DFT results

crystal, space group, system, method, remark, surface formation energy [J/m²], experiment
CuMg4O5(50-1) surface, P21/m, -, r2SCAN+U, -, 0.90, -
phosphoric anhydride(110) surface, Fdd2, -, r2SCAN meta-GGA, -, 0.94, -
Hf4TaN4H(001) surface, I4/m, -, DFT (PBEsol), -, 1.89, -
W2Si(111) surface, P42/mnm, -, r2SCAN meta-GGA, -, 2.44, -
ScNi4Si(011) surface, Cccm, without spin polarization, r2SCAN meta-GGA, -, 2.20, -
Pd2CuAl(100) surface, I4/mmm, -, r2SCAN meta-GGA, -, 1.73, -
Sc2CoAl3(20-21) surface, P63/mmc, -, r2SCAN meta-GGA, -, 1.65, -
uranyl sulphate(100) surface, P-1, -, r2SCAN+rVV10, -, 0.11, -
CuCd2InSe4(10-1) surface, Cm, -, r2SCAN+rVV10, -, 0.51, -
SrLa2IrO6(110) surface, P21/c, -, r2SCAN meta-GGA, may be polar, 1.02, -
Cs16Rb8La8H4OF42(201) surface, P1, -, r2SCAN meta-GGA, perhaps lowered by a distortion, 0.27, -
GeAs2O5(10-1) surface, P21, -, r2SCAN meta-GGA, -, 0.10, -
Pd2AuHg, P4/mmm, (101) surface, r2SCAN meta-GGA, -, 1.23, -
K2TiO2(O2), C2/c, (201)-oriented surface, r2SCAN meta-GGA, -, 0.49, -
Zr5AgIn3(11-22) surface, P63/mcm, -, r2SCAN meta-GGA, -, 1.52, -
Ti3ReO, Cmcm, (001) surface, r2SCAN meta-GGA, -, 2.10, -
CuAl3PN5(001) surface, P21, -, r2SCAN meta-GGA, -, 2.14, -
indium monoiodide(111) surface, Cmcm, -, r2SCAN+rVV10, -, 0.22, -
Sc5MgCu4, P4/m, (100) surface, r2SCAN meta-GGA, -, 1.48, -
Co2NiGe3(110) surface, Cmmm, -, r2SCAN meta-GGA, -, 1.47, -
KY2SbTe2(01-12) surface, P-3m1, -, r2SCAN+rVV10, -, 0.50, -
KNa2Sb(110) surface, Fm-3m, -, r2SCAN+rVV10, -, 0.49, -
IrSi, P213, (110) surface, r2SCAN meta-GGA, -, 1.61, -
Cr2VBO6(021) surface, Pnma, -, r2SCAN meta-GGA, -, 1.81, -
Ni3GaSb(10-13) surface, P-6m2, without spin polarization, r2SCAN meta-GGA, -, 1.61, -
BaSr3Te2Se2, R-3m, (11-26) surface, r2SCAN meta-GGA, -, 0.48, -
titanium(IV) oxide(100) surface, P-1, -, r2SCAN meta-GGA, -, 0.47, "TiO2 (rutile, P42/mnm): mean surface energy = 2.2 J/m² (surface enthalpy)"
PbSn3Nb4O12F4(41-1) surface, P2/c, -, r2SCAN+rVV10, -, 0.78, -
LiLa4Ni(110) surface, F-43m, without spin polarization, r2SCAN meta-GGA, -, 0.80, -
BaPt4Cu, P-6m2, (11-22) surface, r2SCAN meta-GGA, -, 1.51, -
Tl2Ca2O5(132) surface, Cmc21, -, r2SCAN meta-GGA, -, 0.87, -
Ti2GeO6(010) surface, P-1, -, r2SCAN meta-GGA, -, 0.81, -